First-principles data

We ran optB88-vdW//r²SCAN+rVV10 on the reaction HfCpCl3 → Hf(C5H5)Cl2* + Cl* (HfCpCl3 = trichloro(cyclopentadienyl)hafnium) on disordered RuO2 layer on Ru(0001), with 3.8 OH per nm² (a model of ruthenium's native oxide) (1.57 nm² cell) (remark: r2SCAN+rVV10 missed its lab check on barriers; a structure isn't fully relaxed; an unconfirmed saddle; includes a change of the surface's moments; its electronic state is in doubt; one patch of a glass that a learned potential made) and found that its E<sub>a</sub> from the adsorbed state is 0.39 eV.

When the reaction Ru(EtCp)(NC4H4) → C11H12NRu* + H* (by C-H scission, on the surface's metal atoms; Ru(EtCp)(NC4H4) = (ethylcyclopentadienyl)(pyrrolyl)ruthenium) at a full inhibitor layer of butanethiol (bound by BuSH → C4H9S* + ½ H2; 5.6 per nm²) on bare TiN(100) (1.78 nm² cell) is calculated with r²SCAN+rVV10 (remark: not checked against measurements; a structure isn't fully relaxed; from a constrained structure, not a true saddle; its electronic state is in doubt; the inhibitors move aside, over an unknown barrier; the reference layer relaxed to a lower form), the E<sub>a</sub> from the adsorbed state is 6.33 eV.

When the reaction Mo(PhEt)2 → Mo(PhEt)* + PhEt (Mo(PhEt)2 = bis(ethylbenzene)molybdenum) on amorphous Al<sub>2</sub>O<sub>3</sub> slab terminated by 7.2 F per nm² (in-plane cell area 2.22 nm²) is calculated with HSE06-D3(BJ)//r²SCAN+rVV10 (remark: r2SCAN+rVV10 missed its lab check on barriers; a higher saddle may lie on the way; a lower path may exist; its electronic state is in doubt; one patch of a glass that a learned potential made; the saddle covers only part of the step; the slab has a lower form), the E<sub>a</sub> from the adsorbed state is 2.54 eV.

We ran r²SCAN+rVV10 on the reaction Cl* + MoOCl4 → MoOCl5* (bound by one of its O in the place of that Cl) on α-cristobalite SiO<sub>2</sub>(101) surface with 4.9 Cl atoms per nm² (in-plane cell area 1.63 nm²) (remark: this method missed its lab check on barriers) and found that its E<sub>a</sub> from the adsorbed state is 1.41 eV and its E<sub>TS</sub> relative to the separated reactants is 0.92 eV.

When the reaction CCTBA → C12H9Co2O6* + H* (by C-H scission; CCTBA = dicobalt hexacarbonyl tert-butylacetylene) on bare Co(0001) (1.47 nm² cell) is calculated with rev-vdW-DF2//r²SCAN+rVV10 (remark: r2SCAN+rVV10 missed its lab check on barriers), the E<sub>a</sub> from the adsorbed state is 0.23 eV and the E<sub>TS</sub> relative to the separated reactants is -4.14 eV.

We ran r²SCAN+rVV10 on the reaction MoOCl4 → MoOCl3* + Cl* on bare TaN(100), cubic phase, distorted (in-plane cell area 1.54 nm²) (remark: this method missed its lab check on barriers; a bond of the adsorbed molecule is much longer than in the gas; a structure isn't fully relaxed; other bonds change too; the ideal slab's distortion is peculiar to this cell) and found that its E<sub>a</sub> from the adsorbed state is 0.42 eV.

We ran rev-vdW-DF2//r²SCAN+rVV10 on the reaction O-H* + MoF6 → O-MoF5* + HF (with that O pulled off the surface in the product's settled form) on wurtzite ZnO(0001) surface hydroxylated with 5.6 OH/nm² at bridging sites (in-plane cell area 1.08 nm²) (remark: r2SCAN+rVV10 missed its lab check on barriers; includes a rearrangement of the surface; the polar slab has an unscreened field; the saddle may be that of another motion) and found that its E<sub>a</sub> from the adsorbed state is 0.99 eV.

We ran optB88-vdW//r²SCAN+rVV10 on the reaction Ge-H* + MoOCl4 → Ge-(MoOCl4·H)* on germanium (100) surface, 2×1 dimer reconstruction, with one hydrogen atom on each dimer atom (in-plane cell area 1.28 nm²) (remark: r2SCAN+rVV10 missed its lab check on barriers; a higher saddle may lie on the way; an electron probably moves on adsorption) and found that its E<sub>a</sub> from the adsorbed state is 1.02 eV.

We ran rev-vdW-DF2//r²SCAN+rVV10 on the reaction O-H* + Mo(MeCp)(CO)2(NO) → O-Mo(CO)2(NO)* + MeCpH (Mo(MeCp)(CO)2(NO) = dicarbonyl(methylcyclopentadienyl)(nitrosyl)molybdenum) on amorphous WO<sub>3</sub>, OH coverage 4.1 nm⁻² (native WOx model) (in-plane cell area 1.46 nm²) (remark: r2SCAN+rVV10 missed its lab check on barriers; a lower path may exist; one patch of a glass that a learned potential made) and found that its E<sub>a</sub> from the adsorbed state is 0.86 eV and its E<sub>TS</sub> relative to the separated reactants is 0.11 eV.

We ran r²SCAN+rVV10 on the reaction Mo(MeCp)(CO)(NO)* + H2 → Mo(MeCp)(CO)(NO)(H2) (which leaves the surface) on AlN(0001), with NH2 on three in four of the top Al atoms and NH3 on the rest, carrying the product of Mo(MeCp)(CO)2(NO) → Mo(MeCp)(CO)(NO)* + CO (1.00 nm² cell) (remark: not checked against measurements; the polar slab has an unscreened field) and found that its E<sub>a</sub> from the adsorbed state is 0.85 eV, its E<sub>TS</sub> relative to the separated reactants is 0.75 eV, its reaction energy from the separated reactants to the adsorbed products is -0.02 eV, its overall reaction energy, separated reactants to separated products is 0.58 eV and its byproduct desorption energy, E<sub>des</sub> is 0.59 eV.

When the reaction Ru(CO)3(chd·H)* + H2 → Ru(CO)2(chd·H)(H2)* + CO on amorphous TiO2 with 4.1 OH per nm², carrying the product of O-H* + Ru(chd)(CO)3 → O-Ru(CO)3(chd·H)* (in-plane cell area 1.46 nm²) is calculated with HSE06-D3(BJ)//r²SCAN+rVV10 (remark: not checked against measurements; a lower path may exist; one patch of a glass that a learned potential made; the ligand could probably leave far faster unaided), the E<sub>a</sub> from the adsorbed state is 1.30 eV and the E<sub>TS</sub> relative to the separated reactants is 1.15 eV.

When the reaction Si-H* + HfCp(NMe2)3 → Si-Hf(C5H5)(NMe2)2* + HNMe2 (HfCp(NMe2)3 = (cyclopentadienyl)tris(dimethylamido)hafnium) on (0001) surface of β-Si<sub>3</sub>N<sub>4</sub> bearing 6.0 Si-H bonds and 6.0 NH groups per square nanometer (in-plane cell area 1.50 nm²) is calculated with optB88-vdW//r²SCAN+rVV10 (remark: r2SCAN+rVV10 missed its lab check on barriers; a lower path may exist), the E<sub>a</sub> from the adsorbed state is 1.90 eV and the E<sub>TS</sub> relative to the separated reactants is 0.97 eV.

We ran rev-vdW-DF2//r²SCAN+rVV10 on the reaction OctSH → C8H17S* + H* (by S-H scission; OctSH = 1-octanethiol) on amorphous HfO<sub>2</sub> with 6.7 OH per 100 Å² of surface (in-plane cell area 2.39 nm²) (remark: r2SCAN+rVV10 missed its lab check on barriers; one patch of a glass that a learned potential made) and found that its E<sub>a</sub> from the adsorbed state is 0.37 eV and its E<sub>TS</sub> relative to the separated reactants is -0.90 eV.

We ran r²SCAN+rVV10 on the reaction C4H11OSi* → CH2* + C3H9OSi* at a full inhibitor layer of methoxytrimethylsilane (bound by SiMe3(OMe) → SiC4H11O* + ½ H2; 2.5 per nm²) on pristine Ru(0001) (in-plane cell area 1.57 nm²) (remark: this method missed its lab check on layers' densities and losses; an unconfirmed saddle; some of the layer's molecules broke further as it was packed) and found that its activation barrier is 0.18 eV.

We ran HSE06-D3(BJ)//r²SCAN+rVV10 on the reaction O-H* + HfCp(NMe2)3 → O-Hf(C5H5)(NMe2)2* + HNMe2 (HfCp(NMe2)3 = (cyclopentadienyl)tris(dimethylamido)hafnium) on hexagonal La<sub>2</sub>O<sub>3</sub>(0001) surface with a hydroxyl density of 10.0 OH/nm² (in-plane cell area 1.20 nm²) (remark: r2SCAN+rVV10 missed its lab check on barriers; includes a rearrangement of the surface; the slab has a lower form; the surface has many forms, and lower ones may exist) and found that its E<sub>a</sub> from the adsorbed state is 0.30 eV.

We ran optB88-vdW//r²SCAN+rVV10 on the reaction Ru(PhEt)(Et-chd) → Ru(PhEt)* + Et-chd* (with further changes of bonds; Ru(PhEt)(Et-chd) = (1-ethyl-1,4-cyclohexadiene)(ethylbenzene)ruthenium) on clean TiSi<sub>2</sub>(001) with the C54 structure (in-plane cell area 1.57 nm²) (remark: r2SCAN+rVV10 missed its lab check on barriers; a higher saddle may lie on the way; crowded by its periodic images; other bonds change too; the adsorbed molecule has a nearly broken bond; the saddle may be that of another motion; the slab has a lower form) and found that its E<sub>a</sub> from the adsorbed state is 0.51 eV.

When the reaction Ru(acac)2(CO)2 → Ru(acac)(CO)2* + acac* (Ru(acac)2(CO)2 = bis(acetylacetonato)dicarbonylruthenium) on pristine Cu(111) (in-plane cell area 1.48 nm²) is calculated with optB88-vdW//r²SCAN+rVV10 (remark: r2SCAN+rVV10 missed its lab check on barriers; a higher saddle may lie on the way; the adsorbed molecule has a nearly broken bond), the E<sub>a</sub> from the adsorbed state is 0.25 eV.

We ran r²SCAN+rVV10 on the reaction Mo(CO)6 → Mo(CO)5* + CO on Si<sub>0.5</sub>Ge<sub>0.5</sub>(100) with OH on each dimer's Si and H on its Ge, on alternate sides of the row (in-plane cell area 1.22 nm²) (remark: this method missed its lab check on barriers; one random arrangement of the alloy) and found that its E<sub>a</sub> from the adsorbed state is 1.28 eV and its E<sub>TS</sub> relative to the separated reactants is 0.67 eV.

When the reaction 2 SiC4H11O3* → Si2C4H13O6* + C4H9* at a full inhibitor layer of butyltrihydroxysilane (bound by Si(nBu)(OH)3 → SiC4H11O3* + ½ H2; 5.2 per nm²) on pristine Mo(110) (in-plane cell area 1.54 nm²) is calculated with RPBE//r²SCAN+rVV10 (remark: r2SCAN+rVV10 missed its lab check on layers' densities and losses; from a constrained structure, not a true saddle), the activation barrier is 2.13 eV.

When the reaction MoF5* + H2 → MoHF4* + HF on Cu<sub>2</sub>O(100) surface with 5.6 bridging OH per nm² (a model of copper's native oxide), on which O-H* + MoF<sub>6</sub> has given O-MoF<sub>5</sub>* + HF, carrying that product (in-plane cell area 1.43 nm²) is calculated with HSE06-D3(BJ)//r²SCAN+rVV10 (remark: not checked against measurements; a lower path may exist; a spin crossing wasn't calculated; its electronic state is in doubt; the precursor's own reaction is doubtful; the saddle covers only part of the step), the E<sub>a</sub> from the adsorbed state is 1.09 eV and the E<sub>TS</sub> relative to the separated reactants is 1.00 eV.

We ran HSE06-D3(BJ)//r²SCAN+rVV10 on the reaction Cl* + HfCp(NMe2)3 → NMe2* + Hf(C5H5)Cl(NMe2)2 (HfCp(NMe2)3 = (cyclopentadienyl)tris(dimethylamido)hafnium) on silicon (100) surface, 2×1 dimer reconstruction, with one chlorine atom on each dimer atom (in-plane cell area 1.18 nm²) (remark: r2SCAN+rVV10 missed its lab check on barriers; a lower path may exist; an electron probably moves on adsorption) and found that its E<sub>a</sub> from the adsorbed state is 1.33 eV.

When the reaction Ru(dmpd)* + H2 → RuH(dmpd)* + H* (with that H on an atom that held the fragment) on amorphous MoO3 with 4.1 OH per nm² (a model of molybdenum's native oxide), carrying the product of O-H* + Ru(dmpd)2 → O-Ru(dmpd)* + Hdmpd (in-plane cell area 1.46 nm²) is calculated with rev-vdW-DF2//r²SCAN+rVV10 (remark: not checked against measurements; from a constrained structure, not a true saddle; one patch of a glass that a learned potential made; the precursor's own reaction is doubtful), the E<sub>a</sub> from the adsorbed state is 1.01 eV and the E<sub>TS</sub> relative to the separated reactants is 0.88 eV.

We ran r²SCAN+rVV10 on the reaction Ru(EtCp)(NC4H4) → Ru(NC4H4)* + EtCp* (Ru(EtCp)(NC4H4) = (ethylcyclopentadienyl)(pyrrolyl)ruthenium) on pristine Pt(111) (in-plane cell area 1.07 nm²) (remark: this method missed its lab check on barriers; a lower, reacted state exists; crowded by its periodic images; its electronic state is in doubt) and found that its E<sub>a</sub> from the adsorbed state is 0.93 eV.

When the reaction C2H5S* → C2H5* + S* at a full inhibitor layer of diethyl disulfide (bound by Et2S2 → 2 C2H5S*; 2.7 per nm²) on pristine W(110) (in-plane cell area 1.48 nm²) is calculated with optB88-vdW//r²SCAN+rVV10 (remark: r2SCAN+rVV10 missed its lab check on layers' densities and losses), the activation barrier is 0.31 eV.

We ran optB88-vdW//r²SCAN+rVV10 on the reaction Ru(EtCp)2 → Ru(EtCp)* + EtCp* (Ru(EtCp)2 = bis(ethylcyclopentadienyl)ruthenium) on pristine Ta(110) (in-plane cell area 1.23 nm²) (remark: r2SCAN+rVV10 missed its lab check on barriers; a higher saddle may lie on the way; the adsorbed molecule has a nearly broken bond) and found that its E<sub>a</sub> from the adsorbed state is 0.61 eV.

We ran r²SCAN+rVV10 on the reaction O-H* + Ru(dmbd)(CO)3 → O-Ru(CO)3(dmbd·H)* (Ru(dmbd)(CO)3 = tricarbonyl(2,3-dimethylbutadiene)ruthenium) on amorphous InGaZnO<sub>4</sub> with 6.9 OH per 100 Å² of surface (in-plane cell area 1.16 nm²) (remark: this method missed its lab check on barriers; a lower path may exist; one patch of a glass that a learned potential made; the slab has a lower form) and found that its E<sub>a</sub> from the adsorbed state is 1.73 eV and its E<sub>TS</sub> relative to the separated reactants is 0.80 eV.

We ran rev-vdW-DF2//r²SCAN+rVV10 on the reaction [C4H9S]* + MoCl5 → Cl* + [C4H9S]MoCl4 at a full inhibitor layer of butanethiol (bound by BuSH → C4H9S* + ½ H2; 7.0 per nm²) on pristine Rh(111) (in-plane cell area 0.99 nm²) (remark: not checked against measurements; a surface atom is drawn up, over an unknown barrier; an inhibitor lifts off the surface, over an unknown barrier; from a constrained structure, not a true saddle; its electronic state is in doubt; r2SCAN+rVV10's magnetism here may be an artefact; the adsorbed precursor is ionized, so this holds only at about one per cell) and found that its E<sub>a</sub> from the adsorbed state is 3.93 eV.

When the reaction Hf(NMe2)4 → Hf(NMe2)3* + NMe2* (Hf(NMe2)4 = tetrakis(dimethylamido)hafnium) on pristine Ir(111) (in-plane cell area 1.02 nm²) is calculated with rev-vdW-DF2//r²SCAN+rVV10 (remark: r2SCAN+rVV10 missed its lab check on barriers; crowded by its periodic images; the saddle may be that of another motion), the E<sub>a</sub> from the adsorbed state is 0.76 eV and the E<sub>TS</sub> relative to the separated reactants is -2.62 eV.

When the reaction Ru(tmm)(CO)3 → Ru(tmm)(CO)2* + CO* (with further changes of bonds; Ru(tmm)(CO)3 = tricarbonyl(trimethylenemethane)ruthenium) on clean CoSi<sub>2</sub>(111) terminated by a Si-Co-Si trilayer (in-plane cell area 1.10 nm²) is calculated with r²SCAN+rVV10 (remark: this method missed its lab check on barriers; a higher saddle may lie on the way; a lower path may exist; a lower, reacted state exists; includes a rearrangement of the surface; the adsorbed molecule has a nearly broken bond), the E<sub>a</sub> from the adsorbed state is 1.17 eV.

When the reaction O-H* + MoO2(acac)2 → O-MoO(OH)(acac)2* (MoO2(acac)2 = bis(acetylacetonato)dioxomolybdenum) on hydroxylated m-ZrO<sub>2</sub>(-111) with 4.5 × 10¹⁴ bridging OH/cm² (in-plane cell area 1.33 nm²) is calculated with HSE06-D3(BJ)//r²SCAN+rVV10 (remark: r2SCAN+rVV10 missed its lab check on barriers; crowded by its periodic images; includes a rearrangement of the surface), the E<sub>a</sub> from the adsorbed state is 1.53 eV.

We ran optB88-vdW//r²SCAN+rVV10 on the reaction Ru(tmm)(CO)3 → C7H5O3Ru* + H* (by C-H scission, on the surface's metal atoms; Ru(tmm)(CO)3 = tricarbonyl(trimethylenemethane)ruthenium) on bare tetragonal W<sub>2</sub>N(001), β-Mo<sub>2</sub>N-type (in-plane cell area 1.46 nm²) (remark: r2SCAN+rVV10 missed its lab check on barriers; its electronic state is in doubt; the adsorbed molecule has a nearly broken bond; the slab has a lower form) and found that its E<sub>a</sub> from the adsorbed state is 0.61 eV.

We ran rev-vdW-DF2//r²SCAN+rVV10 on the reaction Mo(cht)(CO)2* + H2 → MoH(CO)2(cht·H)* (with further changes of bonds) on amorphous Ta2O5 with 4.7 OH per nm², carrying the product of Mo(cht)(CO)3 → Mo(cht)(CO)2* + CO (1.27 nm² cell) (remark: not checked against measurements; a higher saddle may lie on the way; one patch of a glass that a learned potential made; other bonds change too; the slab has a lower form) and found that its E<sub>a</sub> from the adsorbed state is 1.62 eV and its E<sub>TS</sub> relative to the separated reactants is 1.53 eV.